DFT results

[r2SCAN on r2SCAN+rVV10 geometries] clean Ge(100)-p(2×2) with buckled dimers, surface Ge atom (bonded to 3 Ge, and to Mo of the adsorbate; 0.5 Å below the adsorbate-free surface's top heavy atom) beside intact adsorbed MoO2Cl2, coverage 0.78 × 10¹⁴ cm⁻²: ground-state Bader charge of Ge = -0.04 e, Bader charge on core-ionised Ge, counting the hole's positive charge = -0.38 e